Formula & Space group & System & Functional & Remark & Result \\
\hline
hcp Co & - & - & r2SCAN & - & lowest optical phonon at the zone centre (negative if imaginary) -280.9 cm⁻¹ \\
AlGaPSb & Pmm2 & +2% biaxial strain in the (010) plane & PBEsol & - & lowest optical phonon at the zone centre (negative if imaginary) 74.24 cm⁻¹; mean lattice thermal conductivity at 300 K 22.45 W/(m K); mean lattice thermal conductivity at 300 K with a single isotope of each element 22.99 W/(m K) \\
thallium lead gallium hydride TlPbGaH6 & P3m1 & - & r2SCAN & doubtful & lowest optical phonon at the zone centre (negative if imaginary) -75.95 cm⁻¹ \\
calcium lead fluoride CaPbF6 & Fm-3m & at 4 GPa & r2SCAN & - & lowest optical phonon at the zone centre (negative if imaginary) -81.58 cm⁻¹; mean electronic relative permittivity 1.996; long-wavelength refractive index (mean over directions) 1.413; birefringence (extraordinary less ordinary index) 0.000 \\
lead germanide PbGe5 & P3m1 & - & r2SCAN & metallic, and in good metals electrons carry most of the heat; the lattice part leaves out scattering by electrons, so may be too high & lowest optical phonon at the zone centre (negative if imaginary) 36.89 cm⁻¹; mean lattice thermal conductivity at 300 K 13.39 W/(m K); lattice thermal conductivity across the c axis at 300 K 15.82 W/(m K); mean lattice thermal conductivity at 300 K with a single isotope of each element 14.25 W/(m K) \\
rutile (TiO2) & - & - & r2SCAN & - & lowest optical phonon at the zone centre (negative if imaginary) 76.82 cm⁻¹ \\
hafnium zinc nitride Hf2ZnN & R-3m & +2.4% biaxial strain in the (0001) plane, other dimensions held & PBEsol & - & lowest optical phonon at the zone centre (negative if imaginary) 111.4 cm⁻¹ \\
Ti2MnVPt4 intermetallic & Cmmm & - & PBEsol & doubtful & lowest optical phonon at the zone centre (negative if imaginary) 96.88 cm⁻¹ \\
Ti4NiCu intermetallic & P4/mmm & - & r2SCAN & - & lowest optical phonon at the zone centre (negative if imaginary) 113.6 cm⁻¹ \\
bismuthinite (Bi2S3) & - & +2.4% shear strain between [010] and [100] & HSE06+D3 & - & lowest optical phonon at the zone centre (negative if imaginary) 16.60 cm⁻¹ \\
yttrium iron gallium carbide YFe2Ga2C & P4/mmm & -1.5% biaxial strain in the (001) plane & HSE06 & - & lowest optical phonon at the zone centre (negative if imaginary) 131.1 cm⁻¹ \\
BaInGa3 intermetallic & I-4m2 & - & HSE06 & - & lowest optical phonon at the zone centre (negative if imaginary) 30.30 cm⁻¹ \\